hydroxylated (001) surface of monoclinic HfO2 with 7.6 bridging OH groups per nm², surface Hf atom (bonded to 6 O, and to S of the adsorbate; 1.1 Å below the adsorbate-free surface's top heavy atom) beside intact adsorbed EtSH, areal coverage of 0.95 per square nanometer
functional: r2SCAN ΔSCF on r2SCAN+rVV10 geometries
remark: its lab check passed, but had no case like this; its calibration, in a metal, may not carry over; less sure for a transition metal in a compound
core-level Hf 4f7/2 binding energy (from the vacuum level of the adsorbate-free surface, calibrated to one measured line): 21.34 eV

bare Ge(100) p(2×2) surface with tilted dimers, Hf atom (bonded to 3 N and 5 C, and to Ge of the surface) of intact adsorbed HfCp(NMe2)3, areal coverage of 0.78 per square nanometer
functional: r2SCAN ΔSCF on r2SCAN+rVV10 geometries
remark: its lab check passed, but had no case like this; partly dissociated, with a bond stretched by over 18%; its calibration, in a metal, may not carry over; less sure, as electrons probably drifted into a level that the hole pulls down; less sure for a transition metal in a compound
core-level Hf 4f7/2 binding energy (from the vacuum level of the adsorbate-free surface, calibrated to one measured line): 21.27 eV

AlN(10-10), with one OH on each top Al and one H on each top N, Hf atom (in C8H25HfN4; bonded to 4 N, and to 2 O of the surface) of reacted Hf(NMe2)4 (split into C6H18HfN3 (on O) and C2H7N (with H from the slab, with no bond to the surface)), coverage 1.08 per nm²
functional: PBEsol ΔSCF on r2SCAN+rVV10 geometries
remark: its lab check passed, but had no case like this; the surface is metastable, as it has a lower form; its calibration, in a metal, may not carry over; other products may be lower; less sure for a transition metal in a compound
core-level Hf 4f7/2 binding energy (from the vacuum level of the adsorbate-free surface, calibrated to one measured line): 19.25 eV

bare Ir(111) slab, Hf atom (bonded to 3 N and C, and to 2 Ir of the surface) of intact adsorbed HfCp(NMe2)3, areal coverage of 0.98 per square nanometer
functional: RPBE ΔSCF on r2SCAN+rVV10 geometries
remark: its lab check passed, but had no case like this; partly dissociated, with a bond stretched by over 18%; its calibration, in a metal, may not carry over; less sure for a transition metal in a compound
core-level Hf 4f7/2 binding energy (from the Fermi level, calibrated to one measured line): 15.09 eV

hydroxylated (-111) surface of monoclinic ZrO2 with 4.5 bridging OH groups per nm², Hf atom (in C16H41HfN4; bonded to 4 N, and to O of the surface) of reacted Hf(NEt2)4 (turned into C16H41HfN4 (with H from the slab, on O)), areal coverage of 0.56 per square nanometer
functional: HSE06 ΔSCF on r2SCAN+rVV10 geometries
remark: its lab check passed, but had no case like this; its calibration, in a metal, may not carry over; other products may be lower; less sure for a transition metal in a compound
core-level Hf 4f7/2 binding energy (from the vacuum level of the adsorbate-free surface, calibrated to one measured line): 20.07 eV

amorphous InGaZnO4 with 6.9 OH groups/nm², Hf atom (in C4H12HfN2; bonded to 2 N, and to 3 O of the surface) of the adsorbed product of the step O-H* + O-Hf(NMe2)3* → (O)2Hf(NMe2)2* + HNMe2 (earlier: Hf(NMe2)4 binds at O-H and loses NMe2 as HNMe2), areal coverage of 0.86 per square nanometer
functional: PBEsol ΔSCF on r2SCAN+rVV10 geometries
remark: its lab check passed, but had no case like this; one small patch, and a learned potential made the glass; the surface is metastable, as it has a lower form; its calibration, in a metal, may not carry over; the product may have lower forms; less sure for a transition metal in a compound
core-level Hf 4f7/2 binding energy (from the vacuum level of the adsorbate-free surface, calibrated to one measured line): 19.76 eV

dimerized (100) surface of Si0.5Ge0.5 with (2×1) periodicity and one chlorine atom adsorbed on each dimer atom, Hf atom (in C8H24HfN4; bonded to 4 N, and to Cl of the surface) of reacted Hf(NMe2)4 (turned into C8H24ClHfN4 (with Cl from the slab, on Si)), areal coverage of 0.82 per square nanometer
functional: PBEsol ΔSCF on r2SCAN+rVV10 geometries
remark: its lab check passed, but had no case like this; one random arrangement of the alloy; its calibration, in a metal, may not carry over; other products may be lower; less sure for a transition metal in a compound
core-level Hf 4f7/2 binding energy (from the vacuum level of the adsorbate-free surface, calibrated to one measured line): 20.36 eV

bare W(110), Hf atom (bonded to 4 N) of intact adsorbed Hf(NEtMe)4, coverage 0.67 per nm²
functional: RPBE ΔSCF on r2SCAN+rVV10 geometries
remark: its lab check passed, but had no case like this; its calibration, in a metal, may not carry over; less sure for a transition metal in a compound
core-level Hf 4f7/2 binding energy (from the Fermi level, calibrated to one measured line): 15.07 eV

fluorinated α-Al2O3(1-102) surface with terminal and bridging F densities of 8.2 and 8.2 per nm², Hf atom (in Cl3Hf; bonded to 3 Cl, and to 2 F of the surface) of reacted HfCl4 (split into Cl3Hf (on F) and Cl (on Al)), areal coverage of 0.82 per square nanometer
functional: HSE06 ΔSCF on r2SCAN+rVV10 geometries
remark: its lab check passed, but had no case like this; the surface is metastable, as it has a lower form; its calibration, in a metal, may not carry over; other products may be lower; less sure for a transition metal in a compound
core-level Hf 4f7/2 binding energy (from the vacuum level of the adsorbate-free surface, calibrated to one measured line): 26.33 eV